DFT-HSE06 run on rock-salt NaCl (Fm-3m), on the r2SCAN structure (remark: on the structure from r²SCAN, of the electrons alone, at long wavelengths) finished: real part of the refractive index = 1.55, refractive index anisotropy (Δn) = 0.000 [lab value: refractive index 1.54 (rock salt, at 2000 nm)]